1. RhCr<sub>3</sub> (space group Pm-3n, No. 223): DFT-r2SCAN n(Cr 3d) per atom summed over filled states 5.0, occupied Cr 3d band center relative to the Fermi level -2.12 eV, n(Rh 4d) per atom summed over filled states 8.3, occupied Rh 4d band center relative to the Fermi level -3.06 eV
2. Sc8CN3S4 (space group R-3m): DFT-r2SCAN n(S 3p) per atom summed over filled states 4.8, occupied S 3p band center relative to the Fermi level -4.98 eV
3. LaCuZnP2 (space group P3m1): DFT-r2SCAN n(La 5d) per atom summed over filled states 2.1, n(La 4f) per atom summed over filled states 0.2, DOS-weighted average of E − E<sub>VBM</sub> over occupied La 4f states -2.02 eV, n(Cu 3d) per atom summed over filled states 9.7, DOS-weighted average of E − E<sub>VBM</sub> over occupied Cu 3d states -2.91 eV, n(Zn 3d) per atom summed over filled states 10
4. TiNiGa (space group P-62m): DFT-r2SCAN n(Ga 4p) per atom summed over filled states 2.6, occupied Ga 4p band center relative to the Fermi level -3.38 eV
5. La3YAg2 (space group Pmc21): DFT-r2SCAN n(La 5d) per atom summed over filled states 2.4, occupied La 5d band center relative to the Fermi level -1.22 eV, n(La 4f) per atom summed over filled states 0.1, occupied La 4f band center relative to the Fermi level -1.12 eV, n(Y 4d) per atom summed over filled states 1.9, occupied Y 4d band center relative to the Fermi level -1.06 eV
6. CsCl-type TlSm: DFT-r2SCAN n(Sm 5d) per atom summed over filled states 2.1, occupied Sm 5d band center relative to the Fermi level -1.86 eV, n(Tl 6s) per atom summed over filled states 1.3, occupied Tl 6s band center relative to the Fermi level -6.89 eV, n(Tl 6p) per atom summed over filled states 2.1, occupied Tl 6p band center relative to the Fermi level -1.78 eV
7. C<sub>28</sub>H<sub>34</sub>N<sub>4</sub>O<sub>4</sub> (space group P-1, No. 2): r²SCAN+rVV10 n(N 2p) per atom summed over filled states 3.3, DOS-weighted average of E − E<sub>VBM</sub> over occupied N 2p states -3.95 eV
8. PbBi6O12 (space group R-3): DFT-r2SCAN n(Bi 6p) per atom summed over filled states 1.3, occupied Bi 6p band center relative to the Fermi level -3.94 eV, n(O 2p) per atom summed over filled states 5.0, occupied O 2p band center relative to the Fermi level -2.70 eV
9. VIn<sub>2</sub>ScO<sub>6</sub> (space group R3, No. 146): r²SCAN+U n(V 3d) per atom summed over filled states 3.1, DOS-weighted average of E − E<sub>VBM</sub> over occupied V 3d states -2.09 eV, n(O 2p) per atom summed over filled states 5.0, DOS-weighted average of E − E<sub>VBM</sub> over occupied O 2p states -3.76 eV
10. CdAg<sub>2</sub>Cs<sub>3</sub>Br<sub>9</sub> (space group P-3m1, No. 164): r²SCAN+rVV10 n(Br 4p) per atom summed over filled states 5.6, occupied Br 4p band center relative to the Fermi level -1.85 eV
11. GaFeCrC (space group P-3m1, No. 164): DFT-r2SCAN n(Ga 4p) per atom summed over filled states 2.3, occupied Ga 4p band center relative to the Fermi level -3.71 eV, n(C 2p) per atom summed over filled states 3.3, occupied C 2p band center relative to the Fermi level -5.13 eV
12. RuSr<sub>2</sub>LiO<sub>6</sub> (space group P2<sub>1</sub>/c, No. 14): DFT-r2SCAN n(Ru 4d) per atom summed over filled states 5.3, occupied Ru 4d band center relative to the Fermi level -5.75 eV, n(O 2p) per atom summed over filled states 5.0, occupied O 2p band center relative to the Fermi level -2.63 eV
13. calcite-type indium borate: DFT-r2SCAN n(In 5s) per atom summed over filled states 0.5, DOS-weighted average of E − E<sub>VBM</sub> over occupied In 5s states -5.53 eV, n(In 5p) per atom summed over filled states 0.7, DOS-weighted average of E − E<sub>VBM</sub> over occupied In 5p states -3.91 eV, n(B 2p) per atom summed over filled states 1.0, DOS-weighted average of E − E<sub>VBM</sub> over occupied B 2p states -4.38 eV
14. Ga<sub>3</sub>V<sub>12</sub>Sb (space group Pmmm, No. 47): DFT-r2SCAN n(Sb 5s) per atom summed over filled states 1.4, occupied Sb 5s band center relative to the Fermi level -11.05 eV, n(Sb 5p) per atom summed over filled states 3.7, occupied Sb 5p band center relative to the Fermi level -4.52 eV
15. Sn<sub>2</sub>TlCl<sub>5</sub> (space group I4/mcm, No. 140): r²SCAN+rVV10 n(Cl 3p) per atom summed over filled states 5.4, DOS-weighted average of E − E<sub>VBM</sub> over occupied Cl 3p states -2.29 eV
16. Co<sub>2</sub>La<sub>3</sub>Ge<sub>4</sub> (space group C2/m, No. 12): DFT-r2SCAN n(Ge 4s) per atom summed over filled states 1.4, occupied Ge 4s band center relative to the Fermi level -8.56 eV, n(Ge 4p) per atom summed over filled states 2.9, occupied Ge 4p band center relative to the Fermi level -2.55 eV
17. Co3PdGa4 (space group Pmmm): DFT-r2SCAN n(Co 3d) per atom summed over filled states 8.0, occupied Co 3d band center relative to the Fermi level -2.11 eV, n(Pd 4d) per atom summed over filled states 9.3, occupied Pd 4d band center relative to the Fermi level -4.36 eV, n(Ga 4s) per atom summed over filled states 1.0, occupied Ga 4s band center relative to the Fermi level -7.96 eV
18. Ga<sub>2</sub>Ru<sub>3</sub>Sc (space group P-3m1, No. 164): DFT-r2SCAN n(Ga 4p) per atom summed over filled states 2.1, occupied Ga 4p band center relative to the Fermi level -3.17 eV
19. InRb<sub>3</sub>Sb<sub>2</sub> (space group Ibam, No. 72): r²SCAN+rVV10 n(Rb 4p) per atom summed over filled states 6.0, DOS-weighted average of E − E<sub>VBM</sub> over occupied Rb 4p states -12.07 eV, n(In 5s) per atom summed over filled states 1.2, DOS-weighted average of E − E<sub>VBM</sub> over occupied In 5s states -5.21 eV, n(In 5p) per atom summed over filled states 1.9, n(Sb 5s) per atom summed over filled states 1.7
20. AlZn<sub>5</sub>Sr<sub>2</sub> (space group Cmcm, No. 63): DFT-r2SCAN n(Zn 3d) per atom summed over filled states 10, occupied Zn 3d band center relative to the Fermi level -7.34 eV, n(Al 3p) per atom summed over filled states 3.3, occupied Al 3p band center relative to the Fermi level -1.59 eV
21. In<sub>2</sub>BaGe (space group Cmcm, No. 63): DFT-r2SCAN n(Ba 5p) per atom summed over filled states 6.0, occupied Ba 5p band center relative to the Fermi level -14.28 eV, n(In 5s) per atom summed over filled states 1.2, occupied In 5s band center relative to the Fermi level -5.61 eV, n(In 5p) per atom summed over filled states 2.2, occupied In 5p band center relative to the Fermi level -2.94 eV
22. C<sub>10</sub>H<sub>18</sub>AuClCuN<sub>4</sub>O<sub>4</sub> (space group C222<sub>1</sub>, No. 20): r²SCAN+rVV10 n(N 2p) per atom summed over filled states 3.7, DOS-weighted average of E − E<sub>VBM</sub> over occupied N 2p states -4.81 eV, n(H 1s) per atom summed over filled states 0.7, DOS-weighted average of E − E<sub>VBM</sub> over occupied H 1s states -5.06 eV, n(Cu 3d) per atom summed over filled states 9.3, DOS-weighted average of E − E<sub>VBM</sub> over occupied Cu 3d states -2.14 eV
23. Pd<sub>9</sub>NbY<sub>2</sub> (space group P4/mmm, No. 123): DFT-r2SCAN n(Y 4d) per atom summed over filled states 2.0, occupied Y 4d band center relative to the Fermi level -2.97 eV, n(Nb 4d) per atom summed over filled states 3.9, occupied Nb 4d band center relative to the Fermi level -3.35 eV, n(Pd 4d) per atom summed over filled states 9.3, occupied Pd 4d band center relative to the Fermi level -3.10 eV
24. GaAgCa<sub>2</sub>F<sub>8</sub> (space group Cmmm, No. 65): DFT-r2SCAN n(F 2p) per atom summed over filled states 5.7, DOS-weighted average of E − E<sub>VBM</sub> over occupied F 2p states -4.40 eV